Task: estimate the EAM (force field) result for Ag2Cu7 (space group C2/m).
Answer: lowest optical phonon at the zone centre (negative if imaginary) 70.70 cm⁻¹

Task: estimate the PET-MAD-S 1.6 (machine-learned potential) result for Cd1 Hg2 Se1 Te2 (space group Cmc21, no. 36).
Answer: lowest optical phonon at the zone centre (negative if imaginary) 22.69 cm⁻¹

Q: What does PET-OMat-S (machine-learned potential) give for La3Ir3Ga2 (space group Cmcm)?
A: The lowest optical phonon at the zone centre (negative if imaginary) is 30.07 cm⁻¹.

Q: What does Stillinger-Weber (force field) give for Cd4 Hg1 S5 (space group Imm2, no. 44)?
A: The lowest optical phonon at the zone centre (negative if imaginary) is 66.09 cm⁻¹.

Task: estimate the PET-OMat-S (machine-learned potential) result for Ti5Ta (space group P-62m).
Answer: lowest optical phonon at the zone centre (negative if imaginary) 70.03 cm⁻¹

Q: What does DFT-PBEsol give for Pb3 S2 Se2 Sn1 (space group P4/mmm, no. 123)?
A: The lowest optical phonon at the zone centre (negative if imaginary) is -72.41 cm⁻¹.

Q: What does DFT-PBEsol give for Ag1 In2 Ni2 (space group P3m1, no. 156)?
A: The lowest optical phonon at the zone centre (negative if imaginary) is 90.48 cm⁻¹.

Q: What does DFT-PBEsol give for Al5 Co2 Hf1 (space group I4/mmm, no. 139)?
A: The lowest optical phonon at the zone centre (negative if imaginary) is 135.1 cm⁻¹.